Relaxed structures from a DFT study of Sc on Si's site at the Si core of the basal 30° Shockley partial in SiC (P63mc)

They can include metastable forms and reference structures, such as a clean host or a free molecule. Learned potentials proposed many of the starting structures, and made any amorphous part.

The defect in the dipole's cell (C448ScSi447, charge +1), relaxed in r2SCAN:
896
Lattice="19.1785 -20.1684 -0.681 18.2296 20.1684 0.7312 0 0 12.3107" pbc="T T T"
C 20.696 -0.314 0.033
Si 17.144 0.312 0.043
Si 20.805 -2.204 0.147
C 15.395 -0.33 0.095
Si 11.869 0.265 0.05
C 17.281 -17.952 0.183
Si 20.841 -17.332 0.188
C 20.891 -15.441 0.244
C 20.89 -5.356 0.247
Si 19.098 -4.731 0.235
C 19.044 -2.835 0.167
C 24.415 -2.807 0.197
Si 15.488 -2.219 0.199
Si 26.187 -2.145 0.21
C 15.56 -15.427 0.286
Si 19.119 -14.807 0.256
C 19.143 -12.912 0.289
C 24.503 -12.927 0.31
Si 15.59 -12.28 0.329
Si 20.927 -12.29 0.289
C 15.594 -10.398 0.328
C 20.931 -10.399 0.302
Si 17.37 -9.769 0.303
Si 22.712 -9.767 0.322
C 17.361 -7.877 0.287
C 22.702 -7.865 0.317
Si 15.581 -7.259 0.302
Si 20.914 -7.248 0.285
C 15.56 -5.374 0.276
Si 13.779 -4.755 0.316
Si 24.462 -4.705 0.281
C 13.74 -2.862 0.28
Si 10.249 -2.318 0.339
C 13.811 -12.889 0.375
C 10.257 -10.39 0.436
C 26.288 -10.405 0.379
Si 12.037 -9.771 0.382
Si 28.07 -9.768 0.441
C 12.032 -7.891 0.361
Si 10.252 -7.285 0.422
Si 26.279 -7.219 0.386
C 10.248 -5.414 0.425
C 26.271 -5.305 0.354
C 28.065 -7.85 0.46
Si 8.478 -4.785 0.497
Si 29.894 -4.699 0.519
C 8.486 -2.907 0.535
C 31.669 -5.353 0.578
C 29.937 -2.807 0.562
Si 4.999 -2.222 0.647
Si 8.668 0.247 0.591
C 3.22 -2.845 0.659
Si 31.75 -2.188 0.655
C 5.077 -0.328 0.745
C 31.87 -0.291 0.793
Si 3.329 0.312 0.771
Si 35.44 0.326 0.822
Si 30.129 0.361 0.85
C 3.429 2.203 0.868
Si 7.053 2.787 0.935
Si 33.753 2.853 0.95
C 8.849 2.114 0.988
C 30.206 2.257 1.021
C 7.092 4.685 0.992
Si 5.306 5.337 0.96
Si 7.113 7.858 1.036
Si 10.699 5.296 1.12
Si 32.03 5.395 1.078
C 10.69 7.212 1.12
Si 28.485 2.978 1.166
C 28.491 4.83 1.182
C 26.708 7.299 1.245
Si 12.472 7.854 1.202
Si 28.488 7.907 1.186
C 12.463 9.756 1.209
Si 24.925 10.401 1.236
C 24.928 12.28 1.228
Si 12.471 12.922 1.236
C 12.498 4.684 1.259
C 23.181 4.752 1.341
Si 16.076 5.351 1.332
Si 26.711 5.426 1.26
C 16.052 7.247 1.284
C 21.384 7.265 1.318
Si 17.827 7.877 1.308
Si 23.152 7.899 1.296
C 17.817 9.766 1.292
C 23.149 9.776 1.273
Si 14.248 10.391 1.257
Si 19.595 10.4 1.295
C 14.251 12.292 1.273
C 19.602 12.293 1.299
Si 17.826 12.916 1.303
Si 23.157 12.909 1.272
C 17.851 14.805 1.33
C 23.173 14.791 1.3
Si 16.08 15.44 1.324
Si 21.409 15.431 1.333
C 14.341 2.19 1.429
C 19.707 2.215 1.448
C 24.997 2.252 1.352
Si 12.524 2.786 1.357
Si 17.916 2.838 1.44
Si 23.22 2.867 1.399
C 17.866 4.726 1.367
Si 21.402 5.374 1.357
C 16.133 17.335 1.38
Si 17.925 17.965 1.404
Si 25.061 0.353 1.488
C 18.016 19.86 1.486
C 18.059 -0.322 1.59
C 23.335 -0.3 1.562
Si 14.451 0.299 1.607
Si 19.803 0.321 1.557
C 19.938 -17.958 1.713
Si 18.176 -17.325 1.73
C 16.39 -2.846 1.739
C 21.721 -2.826 1.706
Si 18.145 -2.211 1.695
Si 23.488 -2.188 1.703
C 12.663 -0.351 1.698
C 18.222 -15.437 1.79
Si 16.455 -14.801 1.822
Si 21.797 -14.815 1.792
C 21.821 -12.916 1.825
Si 18.255 -12.288 1.834
Si 23.608 -12.296 1.847
C 18.26 -10.4 1.84
Si 20.038 -9.769 1.838
C 20.028 -7.873 1.826
Si 18.245 -7.253 1.819
C 18.222 -5.365 1.786
C 23.574 -5.34 1.821
Si 16.437 -4.739 1.798
Si 21.774 -4.723 1.78
C 27.198 -2.72 1.813
Si 12.827 -2.234 1.811
C 16.475 -12.909 1.857
Si 12.927 -12.269 1.923
C 12.926 -10.394 1.913
C 23.609 -10.399 1.866
Si 14.702 -9.768 1.87
Si 25.392 -9.765 1.909
C 14.693 -7.879 1.85
C 25.384 -7.852 1.914
Si 12.912 -7.264 1.888
Si 23.593 -7.237 1.859
C 12.892 -5.379 1.871
Si 11.112 -4.758 1.947
Si 27.185 -4.661 1.894
Si 9.364 -9.774 1.983
C 9.361 -7.9 1.967
Si 7.588 -7.276 2.026
Si 28.963 -7.229 2.018
C 7.597 -5.402 2.047
C 28.97 -5.321 2.026
C 11.066 -2.832 1.953
Si 5.838 -4.75 2.104
Si 32.581 -4.723 2.137
Si 7.665 -2.259 2.116
Si 29.05 -2.154 2.094
C 5.876 -2.857 2.16
C 32.631 -2.823 2.195
Si 2.35 -2.208 2.208
Si 34.435 -2.199 2.243
C 7.829 -0.368 2.194
C 2.425 -0.314 2.287
C 34.528 -0.304 2.341
Si 0.675 0.32 2.306
Si 6.029 0.287 2.273
C 29.276 -0.283 2.397
Si 32.775 0.334 2.36
Si 27.627 0.555 2.384
C 6.129 2.174 2.441
Si 4.348 2.82 2.424
C 32.854 2.224 2.482
C 4.398 4.713 2.483
Si 9.782 2.727 2.619
Si 31.109 2.875 2.553
C 9.793 4.645 2.623
C 31.132 4.759 2.62
Si 8.002 5.308 2.556
C 8.009 7.22 2.58
Si 9.793 7.848 2.647
C 27.626 2.37 2.743
Si 29.376 5.417 2.711
C 29.377 7.293 2.719
C 9.786 9.756 2.671
Si 11.568 10.391 2.738
C 25.83 4.79 2.82
Si 13.395 5.33 2.8
C 13.375 7.232 2.758
C 24.044 7.28 2.832
Si 15.154 7.867 2.81
Si 25.818 7.904 2.79
C 15.143 9.76 2.803
C 20.485 9.77 2.834
C 25.815 9.775 2.768
Si 16.924 10.395 2.827
Si 22.261 10.403 2.816
C 11.566 12.3 2.76
C 16.93 12.292 2.837
C 22.267 12.29 2.814
Si 15.151 12.915 2.821
Si 20.494 12.915 2.838
C 15.176 14.809 2.847
C 11.608 2.136 2.899
Si 25.857 2.923 2.854
C 15.192 4.714 2.872
C 20.529 4.735 2.908
Si 18.745 5.362 2.899
Si 24.055 5.399 2.862
C 18.721 7.255 2.855
Si 20.493 7.885 2.854
C 20.515 14.801 2.866
Si 18.748 15.436 2.879
C 18.795 17.33 2.934
C 26.059 -0.253 3.049
C 17.038 2.206 2.987
C 22.361 2.228 2.96
Si 15.238 2.825 2.957
Si 20.576 2.848 2.972
C 15.403 -0.334 3.139
C 20.706 -0.312 3.119
Si 17.147 0.311 3.101
Si 22.451 0.335 3.081
C 19.047 -2.834 3.248
Si 20.809 -2.202 3.225
C 17.277 -17.955 3.258
Si 20.844 -17.332 3.263
C 20.893 -15.441 3.321
Si 19.121 -14.806 3.332
C 20.891 -5.355 3.325
Si 19.099 -4.73 3.313
C 13.741 -2.866 3.337
C 24.443 -2.793 3.269
Si 15.488 -2.222 3.264
Si 26.23 -2.132 3.287
Si 11.792 0.255 3.299
C 15.558 -15.432 3.361
C 13.809 -12.9 3.449
C 19.144 -12.911 3.367
C 24.5 -12.925 3.388
Si 15.589 -12.284 3.403
Si 20.928 -12.29 3.366
C 15.592 -10.401 3.402
C 20.932 -10.399 3.379
Si 17.369 -9.771 3.38
Si 22.713 -9.767 3.399
C 12.031 -7.892 3.438
C 17.36 -7.878 3.363
C 22.702 -7.866 3.393
Si 15.581 -7.26 3.379
Si 20.914 -7.247 3.363
C 15.561 -5.375 3.351
C 26.277 -5.304 3.426
Si 13.78 -4.757 3.388
Si 24.472 -4.698 3.354
C 10.256 -10.393 3.514
C 26.287 -10.407 3.456
Si 12.036 -9.772 3.458
Si 28.069 -9.773 3.519
C 28.063 -7.859 3.539
Si 10.251 -7.286 3.49
Si 26.281 -7.22 3.46
C 10.246 -5.416 3.495
Si 8.475 -4.79 3.586
Si 29.892 -4.711 3.593
C 8.474 -2.917 3.646
C 29.937 -2.813 3.636
Si 10.228 -2.316 3.599
C 31.67 -5.352 3.654
C 3.221 -2.845 3.73
Si 5.001 -2.222 3.716
Si 31.754 -2.191 3.737
C 5.088 -0.327 3.788
Si 3.336 0.312 3.827
Si 8.595 0.262 3.84
C 31.882 -0.295 3.891
Si 35.427 0.323 3.896
Si 30.148 0.364 3.903
C 3.433 2.202 3.942
Si 7.039 2.802 4.02
Si 33.752 2.849 4.026
Si 5.302 5.341 4.038
C 8.814 2.138 4.084
C 30.229 2.244 4.103
C 7.084 4.694 4.072
Si 32.027 5.381 4.149
Si 7.112 7.856 4.114
C 10.219 -0.507 4.162
Si 10.7 5.296 4.194
C 10.691 7.212 4.196
Si 28.503 2.917 4.252
C 12.504 4.689 4.33
C 28.488 4.787 4.274
Si 26.716 5.41 4.339
C 26.712 7.287 4.324
Si 12.473 7.852 4.28
Si 28.488 7.905 4.265
C 12.464 9.753 4.287
Si 14.248 10.389 4.334
Si 24.926 10.399 4.312
C 24.928 12.28 4.304
Si 12.471 12.919 4.312
Si 23.158 12.909 4.347
C 25.012 2.259 4.429
Si 12.537 2.797 4.428
C 17.865 4.725 4.445
C 23.187 4.75 4.418
Si 16.075 5.349 4.41
Si 21.405 5.373 4.434
C 16.052 7.246 4.362
C 21.386 7.263 4.396
Si 17.827 7.877 4.385
Si 23.155 7.895 4.373
C 17.817 9.766 4.37
C 23.15 9.774 4.35
Si 19.595 10.399 4.372
C 14.251 12.291 4.351
C 19.602 12.292 4.377
Si 17.826 12.915 4.381
C 17.851 14.805 4.409
C 23.174 14.791 4.373
Si 16.08 15.438 4.402
Si 21.41 15.431 4.408
Si 25.133 0.378 4.549
C 14.358 2.192 4.501
C 19.704 2.214 4.524
Si 17.913 2.836 4.517
Si 23.227 2.867 4.474
C 16.13 17.335 4.458
Si 17.924 17.964 4.482
C 23.391 -0.293 4.635
Si 19.795 0.32 4.634
C 18.006 19.86 4.562
C 18.042 -0.32 4.668
Si 14.536 0.298 4.669
C 19.941 -17.959 4.787
Si 18.178 -17.325 4.805
C 16.381 -2.842 4.817
C 21.732 -2.821 4.779
Si 18.139 -2.209 4.773
Si 23.502 -2.185 4.773
C 12.847 -0.366 4.755
C 18.222 -15.436 4.865
Si 16.455 -14.8 4.899
Si 21.793 -14.811 4.871
C 16.474 -12.908 4.933
C 21.819 -12.914 4.904
Si 18.255 -12.288 4.911
Si 23.607 -12.297 4.926
C 18.259 -10.4 4.918
C 23.609 -10.399 4.944
Si 14.707 -9.775 4.947
Si 20.038 -9.769 4.915
C 14.704 -7.893 4.928
C 20.027 -7.872 4.903
Si 18.243 -7.253 4.896
Si 23.593 -7.238 4.934
C 12.926 -5.418 4.948
C 18.219 -5.364 4.863
C 23.577 -5.339 4.892
Si 16.432 -4.737 4.875
Si 21.778 -4.721 4.855
C 27.192 -2.737 4.898
Si 12.872 -2.261 4.885
Si 12.927 -12.271 4.998
C 12.927 -10.396 4.989
Si 25.392 -9.767 4.985
C 9.364 -7.892 5.045
C 25.384 -7.855 4.988
Si 12.928 -7.285 4.965
Si 11.152 -4.837 5.021
Si 27.182 -4.676 4.972
C 11.166 -3.009 5.022
Si 9.365 -9.771 5.061
Si 7.587 -7.278 5.105
Si 28.962 -7.235 5.095
C 7.589 -5.406 5.127
C 28.967 -5.33 5.101
Si 29.033 -2.182 5.148
Si 5.828 -4.756 5.183
Si 32.58 -4.727 5.215
C 5.844 -2.87 5.24
Si 7.602 -2.251 5.198
C 32.629 -2.827 5.276
Si 2.358 -2.209 5.285
Si 34.435 -2.202 5.323
C 7.617 -0.358 5.294
C 2.446 -0.314 5.36
C 29.213 -0.282 5.363
C 34.529 -0.306 5.423
Si 0.687 0.319 5.378
Si 5.932 0.303 5.365
Si 32.783 0.332 5.441
C 6.104 2.188 5.521
Si 4.338 2.831 5.504
C 32.861 2.22 5.565
Si 31.124 2.876 5.635
C 4.391 4.72 5.561
Si 8.004 5.308 5.633
Si 9.801 2.74 5.686
C 9.798 4.653 5.7
C 31.135 4.755 5.697
C 8.009 7.22 5.658
Si 9.793 7.847 5.726
C 9.786 9.754 5.75
C 27.618 2.291 5.842
Si 29.378 5.414 5.785
C 13.374 7.23 5.837
C 29.378 7.288 5.794
C 25.817 9.775 5.844
Si 11.568 10.39 5.815
C 11.567 12.298 5.837
C 10.245 -0.515 5.901
Si 25.848 2.909 5.943
C 25.836 4.776 5.903
Si 13.393 5.326 5.881
Si 24.056 5.394 5.941
C 18.722 7.255 5.932
C 24.047 7.276 5.911
Si 15.153 7.866 5.888
Si 20.493 7.885 5.93
Si 25.82 7.902 5.867
C 15.142 9.759 5.881
C 20.486 9.77 5.911
Si 16.924 10.394 5.905
Si 22.261 10.403 5.892
C 16.93 12.291 5.915
C 22.268 12.291 5.891
Si 15.151 12.915 5.899
Si 20.495 12.915 5.916
C 15.175 14.808 5.925
C 20.518 14.802 5.943
Si 27.692 0.466 6.007
C 11.639 2.155 5.958
C 22.363 2.227 6.032
Si 15.234 2.824 6.037
Si 20.575 2.848 6.047
C 15.19 4.714 5.952
C 20.53 4.735 5.984
Si 18.745 5.362 5.975
Si 18.75 15.436 5.956
C 18.8 17.331 6.01
Si 22.458 0.335 6.143
C 17.035 2.207 6.068
C 15.394 -0.329 6.249
C 20.712 -0.313 6.186
C 26.041 -0.281 6.162
Si 11.868 0.266 6.205
Si 17.142 0.312 6.197
C 17.282 -17.952 6.333
Si 20.841 -17.332 6.343
C 19.049 -2.834 6.321
C 24.427 -2.805 6.347
Si 20.812 -2.202 6.298
C 15.561 -15.428 6.436
C 20.891 -15.441 6.399
Si 19.119 -14.807 6.411
C 19.143 -12.912 6.444
Si 20.927 -12.29 6.444
C 17.36 -7.878 6.442
Si 20.915 -7.247 6.439
C 15.56 -5.375 6.431
C 20.892 -5.354 6.4
Si 19.1 -4.73 6.389
Si 24.464 -4.71 6.431
C 13.74 -2.862 6.435
Si 15.488 -2.219 6.354
Si 26.204 -2.18 6.374
C 13.811 -12.895 6.522
C 24.503 -12.928 6.466
Si 15.59 -12.282 6.481
C 15.593 -10.4 6.483
C 20.932 -10.399 6.457
C 26.287 -10.406 6.534
Si 12.036 -9.773 6.536
Si 17.37 -9.77 6.458
Si 22.713 -9.767 6.476
C 12.031 -7.892 6.516
C 22.703 -7.865 6.47
Si 15.58 -7.26 6.457
Si 26.278 -7.229 6.536
C 26.269 -5.319 6.5
Si 13.779 -4.755 6.471
Si 10.249 -2.318 6.494
C 10.256 -10.393 6.59
Si 28.07 -9.772 6.599
C 28.064 -7.857 6.62
Si 10.252 -7.285 6.577
C 10.248 -5.414 6.58
C 31.665 -5.352 6.731
Si 8.478 -4.785 6.652
Si 29.885 -4.717 6.663
C 8.486 -2.907 6.691
C 29.918 -2.819 6.697
Si 8.668 0.247 6.746
C 3.22 -2.845 6.814
Si 4.999 -2.222 6.802
Si 31.743 -2.205 6.817
C 5.077 -0.328 6.9
Si 3.33 0.312 6.925
Si 30.156 0.376 6.923
C 31.862 -0.305 6.973
Si 35.447 0.327 6.965
C 3.429 2.203 7.022
C 8.849 2.114 7.144
Si 7.053 2.787 7.09
Si 33.757 2.853 7.109
C 7.092 4.684 7.148
Si 5.306 5.337 7.116
C 30.226 2.243 7.188
Si 32.031 5.389 7.227
Si 7.112 7.857 7.191
Si 28.51 2.946 7.336
C 28.488 4.797 7.346
Si 10.699 5.296 7.276
C 10.69 7.212 7.275
Si 28.489 7.906 7.341
C 12.498 4.684 7.415
Si 26.712 5.415 7.42
C 16.052 7.247 7.44
C 26.711 7.289 7.402
Si 12.472 7.853 7.358
Si 23.154 7.896 7.449
C 12.463 9.755 7.366
C 17.817 9.766 7.448
C 23.149 9.774 7.427
Si 14.247 10.39 7.412
Si 19.595 10.4 7.45
Si 24.925 10.399 7.389
C 14.25 12.292 7.428
C 24.928 12.279 7.382
Si 12.47 12.92 7.389
Si 23.157 12.909 7.427
C 24.995 2.255 7.512
Si 12.524 2.786 7.512
C 17.866 4.726 7.522
C 23.183 4.751 7.496
Si 16.076 5.351 7.487
Si 21.401 5.375 7.511
C 21.384 7.264 7.473
Si 17.827 7.877 7.463
C 19.602 12.292 7.454
Si 17.826 12.915 7.459
C 17.851 14.805 7.486
C 23.173 14.791 7.455
Si 16.081 15.438 7.479
Si 21.409 15.431 7.488
C 16.135 17.333 7.533
Si 25.066 0.373 7.642
C 14.341 2.19 7.584
C 19.705 2.215 7.599
Si 17.915 2.838 7.593
Si 23.211 2.87 7.553
Si 17.928 17.965 7.557
C 18.02 19.86 7.631
C 18.057 -0.322 7.74
C 23.354 -0.304 7.711
Si 19.801 0.32 7.705
Si 18.145 -2.211 7.848
Si 14.45 0.299 7.762
C 19.938 -17.958 7.867
Si 18.177 -17.325 7.885
C 18.221 -15.436 7.944
Si 21.796 -14.816 7.948
C 18.222 -5.365 7.939
Si 21.774 -4.724 7.934
C 16.391 -2.846 7.893
C 21.724 -2.825 7.859
Si 23.492 -2.196 7.857
C 12.663 -0.351 7.854
Si 16.454 -14.8 7.978
C 16.474 -12.908 8.011
C 21.82 -12.917 7.981
Si 18.255 -12.288 7.989
Si 23.607 -12.297 8.002
C 18.26 -10.4 7.995
C 23.608 -10.399 8.021
Si 14.703 -9.769 8.025
Si 20.038 -9.769 7.993
C 14.693 -7.879 8.005
C 20.028 -7.872 7.98
Si 12.912 -7.265 8.042
Si 18.245 -7.253 7.974
Si 23.592 -7.24 8.013
C 12.892 -5.379 8.026
C 23.574 -5.341 7.973
Si 16.437 -4.739 7.952
C 27.133 -2.788 7.974
Si 12.826 -2.234 7.966
Si 12.928 -12.271 8.075
C 12.927 -10.396 8.066
Si 9.364 -9.773 8.137
Si 25.391 -9.767 8.064
C 9.361 -7.899 8.122
C 25.383 -7.855 8.068
Si 11.112 -4.758 8.102
Si 27.158 -4.699 8.053
C 11.066 -2.832 8.108
C 28.825 -0.309 8.065
Si 7.588 -7.276 8.181
Si 28.962 -7.226 8.177
C 7.597 -5.401 8.202
C 28.962 -5.309 8.183
Si 28.928 -2.202 8.154
Si 5.837 -4.75 8.259
Si 32.58 -4.723 8.29
C 5.876 -2.857 8.316
C 32.633 -2.832 8.342
Si 7.665 -2.259 8.272
C 7.829 -0.368 8.35
Si 2.35 -2.208 8.363
Si 34.439 -2.195 8.394
C 2.425 -0.314 8.441
Si 6.028 0.287 8.429
C 34.56 -0.301 8.476
Si 0.676 0.32 8.459
Si 32.813 0.335 8.53
C 6.128 2.174 8.596
C 32.864 2.227 8.64
Si 4.348 2.819 8.58
C 4.397 4.713 8.638
Si 31.121 2.889 8.746
Si 8.002 5.308 8.711
C 8.009 7.221 8.736
Si 9.782 2.727 8.774
C 9.793 4.646 8.779
C 31.14 4.773 8.765
Si 9.793 7.848 8.804
C 9.786 9.756 8.828
Si 27.524 0.548 8.9
C 27.6 2.346 8.905
Si 29.379 5.42 8.869
C 13.375 7.232 8.914
C 29.377 7.294 8.869
Si 25.816 7.906 8.945
C 25.815 9.777 8.921
Si 11.568 10.393 8.894
C 11.565 12.305 8.916
Si 25.82 2.933 9.03
C 15.192 4.714 9.027
C 25.825 4.792 8.98
Si 13.395 5.33 8.956
Si 24.047 5.401 9.02
C 18.721 7.256 9.01
C 24.043 7.281 8.988
Si 15.153 7.868 8.966
Si 20.492 7.886 9.008
C 15.142 9.762 8.959
C 20.485 9.771 8.988
Si 16.924 10.396 8.983
Si 22.261 10.403 8.969
C 16.929 12.292 8.993
C 22.267 12.29 8.968
Si 15.15 12.917 8.977
Si 20.494 12.915 8.993
C 15.175 14.809 9.002
C 20.515 14.802 9.021
Si 18.748 15.437 9.035
C 11.608 2.136 9.054
C 17.038 2.206 9.141
C 22.352 2.228 9.11
Si 15.238 2.825 9.112
Si 20.569 2.849 9.125
C 20.527 4.736 9.061
Si 18.743 5.362 9.053
C 18.795 17.331 9.089
C 25.981 -0.28 9.242
Si 22.433 0.334 9.229
C 15.403 -0.334 9.293
C 20.694 -0.314 9.262
Si 17.147 0.311 9.254
C 17.28 -17.953 9.414
Si 20.842 -17.332 9.419
C 19.044 -2.835 9.401
C 24.421 -2.803 9.433
Si 15.489 -2.222 9.419
Si 20.805 -2.204 9.379
C 15.559 -15.427 9.516
C 20.892 -15.442 9.477
Si 19.119 -14.807 9.488
C 19.143 -12.912 9.522
C 24.501 -12.925 9.543
Si 20.927 -12.291 9.522
C 20.931 -10.399 9.534
Si 17.37 -9.77 9.535
C 17.361 -7.878 9.518
C 22.702 -7.866 9.549
Si 15.581 -7.26 9.534
Si 20.914 -7.248 9.518
C 15.561 -5.375 9.505
C 20.89 -5.356 9.48
Si 13.78 -4.757 9.543
Si 19.098 -4.731 9.468
Si 24.461 -4.709 9.515
C 13.741 -2.867 9.492
Si 26.2 -2.176 9.465
Si 11.792 0.255 9.454
C 13.81 -12.894 9.602
Si 15.589 -12.282 9.558
C 15.593 -10.399 9.558
C 26.287 -10.405 9.613
Si 12.037 -9.771 9.612
Si 22.712 -9.768 9.554
C 12.032 -7.891 9.593
Si 10.252 -7.286 9.645
Si 26.276 -7.228 9.62
C 26.265 -5.32 9.59
C 10.256 -10.389 9.668
Si 28.07 -9.771 9.676
C 28.063 -7.854 9.697
C 10.246 -5.416 9.65
Si 8.475 -4.79 9.741
Si 29.876 -4.654 9.742
C 31.654 -5.323 9.808
C 8.474 -2.917 9.801
C 29.891 -2.674 9.769
Si 10.228 -2.316 9.755
C 3.221 -2.844 9.886
Si 5.001 -2.222 9.871
Si 31.788 -2.173 9.89
C 5.086 -0.327 9.943
C 32.039 -0.345 10.036
Si 3.334 0.312 9.983
Si 8.595 0.262 9.996
Sc 30.045 0.267 9.966
Si 35.435 0.324 10.053
C 3.432 2.202 10.097
C 8.814 2.138 10.24
Si 7.038 2.802 10.175
Si 33.754 2.853 10.189
C 7.084 4.695 10.227
Si 5.302 5.342 10.194
C 10.219 -0.507 10.317
C 30.229 2.378 10.288
Si 10.701 5.297 10.35
Si 32.028 5.388 10.31
Si 7.112 7.857 10.269
Si 28.503 2.956 10.44
C 28.474 4.821 10.419
C 10.691 7.212 10.352
Si 12.473 7.853 10.435
Si 28.487 7.91 10.417
C 12.463 9.756 10.443
C 12.504 4.689 10.486
Si 26.707 5.43 10.5
C 16.052 7.246 10.518
C 26.706 7.302 10.479
Si 17.826 7.877 10.541
Si 23.151 7.9 10.528
C 17.817 9.766 10.525
C 23.149 9.777 10.505
Si 14.245 10.395 10.49
Si 19.595 10.4 10.528
Si 24.926 10.401 10.467
C 14.244 12.301 10.506
C 19.602 12.293 10.532
C 24.928 12.281 10.459
Si 12.462 12.936 10.468
Si 17.826 12.917 10.537
Si 23.158 12.909 10.502
C 23.173 14.792 10.528
C 24.981 2.259 10.586
Si 12.537 2.797 10.584
Si 23.207 2.871 10.631
C 17.864 4.725 10.6
C 23.178 4.755 10.574
Si 16.075 5.35 10.565
Si 21.399 5.377 10.589
C 21.383 7.266 10.55
C 17.85 14.807 10.564
Si 16.079 15.441 10.558
Si 21.409 15.432 10.563
C 16.129 17.338 10.613
Si 17.924 17.966 10.637
Si 25.044 0.368 10.735
C 14.358 2.192 10.656
C 19.703 2.214 10.679
Si 17.912 2.836 10.672
C 18.012 19.86 10.717
C 18.039 -0.321 10.822
C 23.324 -0.298 10.778
Si 14.537 0.298 10.824
Si 19.791 0.319 10.787
C 19.941 -17.959 10.945
C 21.718 -2.826 10.937
Si 18.137 -2.21 10.928
Si 23.482 -2.187 10.937
C 12.848 -0.366 10.91
Si 18.177 -17.327 10.963
C 18.221 -15.437 11.022
Si 21.793 -14.812 11.026
C 18.219 -5.364 11.018
Si 16.432 -4.737 11.031
Si 21.772 -4.724 11.013
C 16.379 -2.842 10.972
Si 12.872 -2.261 11.04
Si 16.453 -14.799 11.056
C 16.473 -12.907 11.09
C 21.818 -12.914 11.059
Si 18.254 -12.287 11.067
Si 23.607 -12.297 11.081
C 12.929 -10.392 11.145
C 18.259 -10.4 11.073
C 23.608 -10.399 11.1
Si 14.708 -9.773 11.103
Si 20.038 -9.769 11.071
Si 25.391 -9.767 11.143
C 14.705 -7.891 11.083
C 20.027 -7.872 11.058
C 25.382 -7.855 11.15
Si 12.929 -7.284 11.12
Si 18.243 -7.253 11.052
Si 23.591 -7.24 11.092
C 12.926 -5.418 11.103
C 23.571 -5.343 11.053
Si 27.172 -4.671 11.133
C 27.164 -2.747 11.055
Si 12.928 -12.267 11.154
Si 9.365 -9.769 11.216
C 9.364 -7.891 11.201
Si 28.964 -7.217 11.247
Si 11.152 -4.837 11.176
C 11.167 -3.009 11.178
Si 7.587 -7.277 11.26
C 7.589 -5.406 11.282
C 28.969 -5.296 11.254
Si 5.828 -4.756 11.338
Si 32.579 -4.722 11.375
C 5.843 -2.87 11.395
C 32.631 -2.835 11.435
Si 7.602 -2.251 11.354
Si 2.356 -2.208 11.441
Si 28.975 -2.133 11.373
C 7.616 -0.358 11.45
Si 34.434 -2.193 11.479
C 2.444 -0.313 11.517
Si 0.683 0.318 11.538
Si 5.931 0.303 11.52
C 34.551 -0.299 11.589
Si 32.796 0.338 11.593
C 29.018 -0.305 11.747
C 6.104 2.188 11.677
C 32.861 2.231 11.721
Si 4.337 2.831 11.66
C 4.391 4.72 11.716
Si 9.801 2.74 11.842
Si 31.114 2.9 11.797
Si 8.004 5.309 11.788
C 8.009 7.221 11.814
C 9.798 4.653 11.856
C 31.142 4.784 11.867
Si 29.381 5.431 11.938
C 29.378 7.303 11.945
Si 9.793 7.848 11.881
C 9.787 9.756 11.905
C 27.578 2.379 11.968
Si 13.393 5.327 12.037
C 13.374 7.23 11.992
Si 15.153 7.867 12.043
Si 25.815 7.91 12.023
C 15.142 9.762 12.035
C 25.815 9.781 12
Si 11.568 10.395 11.97
Si 22.261 10.404 12.048
C 11.565 12.307 11.992
C 22.268 12.292 12.046
C 10.245 -0.515 12.056
C 11.639 2.155 12.113
Si 25.83 2.94 12.091
C 15.19 4.714 12.108
C 20.527 4.736 12.14
C 25.816 4.804 12.055
Si 18.744 5.362 12.131
Si 24.046 5.406 12.097
C 18.721 7.256 12.087
C 24.04 7.287 12.066
Si 20.492 7.887 12.086
C 20.485 9.771 12.066
Si 16.924 10.396 12.06
C 16.929 12.292 12.07
Si 15.15 12.917 12.055
Si 20.495 12.916 12.071
C 15.174 14.809 12.08
C 20.517 14.803 12.098
Si 18.749 15.438 12.112
C 17.036 2.206 12.224
C 22.355 2.228 12.191
Si 15.235 2.824 12.193
Si 20.572 2.849 12.205
C 18.798 17.332 12.166
C 25.903 -0.29 12.25
Si 22.436 0.334 12.307
Si 27.53 0.558 12.35
